Simulation summary

formula & symmetry & case & method & remark & result \\
\hline
orthorhombic CuGeO3 & Pmma & Bi substituting for Ge, 12.5% Bi & PBEsol+DMFT & not the ground state & largest lasting magnetic moment of any d shell in the paramagnetic regime 0.887 Bohr magnetons; largest instantaneous d-shell magnetic moment 0.953 Bohr magnetons \\
BaVNiP2 & I-4m2, #119 & - & PBEsol+DMFT & - & largest lasting magnetic moment of any d shell in the paramagnetic regime 0.763 Bohr magnetons; largest instantaneous d-shell magnetic moment 1.989 Bohr magnetons; quasiparticle mass enhancement 1.697 \\
Sr2MnTe2F2 & P-4m2, #115 & bismuth substitutional on manganese (Bi_Mn), substitution level 1/4 & PBEsol+DMFT & - & largest lasting magnetic moment of any d shell in the paramagnetic regime 4.831 Bohr magnetons; largest instantaneous d-shell magnetic moment 4.849 Bohr magnetons \\
HfCrAl6 & P4/mmm, #123 & neutral chromium on the hafnium site (Cr_Hf), 32-atom supercell & PBEsol+DMFT & - & largest lasting magnetic moment of any d shell in the paramagnetic regime 1.952 Bohr magnetons; largest instantaneous d-shell magnetic moment 2.675 Bohr magnetons \\
FeCo2InN & P2/m, #10 & aluminum substitutional on cobalt (Al_Co), substitution level 1/12 & PBEsol+DMFT & - & largest lasting magnetic moment of any d shell in the paramagnetic regime 1.683 Bohr magnetons; largest instantaneous d-shell magnetic moment 2.249 Bohr magnetons \\
MnPdS2 & R-3m & (11-20) surface, 6.2 Å film & PBEsol+DMFT & - & largest lasting magnetic moment of any d shell in the paramagnetic regime 3.879 Bohr magnetons; largest instantaneous d-shell magnetic moment 4.007 Bohr magnetons \\
Fe6AlSi & P4/mmm, #123 & gallium substitutional on silicon (Ga_Si), substitution level 1/4 & PBEsol+DMFT & - & largest lasting magnetic moment of any d shell in the paramagnetic regime 1.660 Bohr magnetons; largest instantaneous d-shell magnetic moment 2.255 Bohr magnetons \\
CoFe & P-6m2 & - & PBEsol+DMFT & - & largest lasting magnetic moment of any d shell in the paramagnetic regime 0.663 Bohr magnetons; largest instantaneous d-shell magnetic moment 1.943 Bohr magnetons; quasiparticle mass enhancement 1.743 \\
L21 Co2FeAl & - & antimony substitutional on cobalt (Sb_Co), substitution level 1/16 & PBEsol+DMFT & - & largest lasting magnetic moment of any d shell in the paramagnetic regime 2.519 Bohr magnetons; largest instantaneous d-shell magnetic moment 2.738 Bohr magnetons \\
Ba2FeBiO6 & I4/mmm & - & PBEsol+DMFT & not the ground state & largest lasting magnetic moment of any d shell in the paramagnetic regime 3.326 Bohr magnetons; largest instantaneous d-shell magnetic moment 3.536 Bohr magnetons \\
Fe2Pd6Cu (100) & Fmmm, #69 & t_film = 3.9 Å & PBEsol+DMFT & - & largest lasting magnetic moment of any d shell in the paramagnetic regime 3.051 Bohr magnetons; largest instantaneous d-shell magnetic moment 3.145 Bohr magnetons \\
MnCo & Pm-3m, #221 & - & PBEsol+DMFT & - & largest lasting magnetic moment of any d shell in the paramagnetic regime 3.245 Bohr magnetons; largest instantaneous d-shell magnetic moment 3.474 Bohr magnetons \\